DFT results

With DFT (PBEsol), we obtain for Ga3AlN4 in P-43m (-1% biaxial strain in the (001) plane) a ΔE vs. the undeformed cell of 1.920 meV per atom and a mean biaxial stress (tension positive) of -2.720 GPa.

Calculations on SrFe2ZrO6 in Imm2, orthorhombic (+1% biaxial strain in the (001) plane, other dimensions held) with rigid-ion Morse (force field) yield a ΔE vs. the undeformed cell of 2.372 meV per atom and a mean biaxial stress (tension positive) of 3.216 GPa.